DFT results

Crystal; System; Functional; Remark; net Ru GPC at 400 °C [atoms/nm²]
thermal ALD cycle Ru(tmm)(CO)3 / purge / N2H4 / purge for Ru on Ru(10-15); doses: 10 Pa for 2 s then 100 Pa for 10 s, with 5 s purges, tmm: trimethylenemethane; a mean-field microkinetic model on r2SCAN+rVV10//rev-vdW-DF2 (worse than guessing on published processes); "this model missed its lab check; every site acts as a step edge in the model; the precursor already loosens a ligand as it lands; the model has no sink for the precursor's carbon, so any that stays limits growth; self-limited growth, with solid C favoured"; 0.49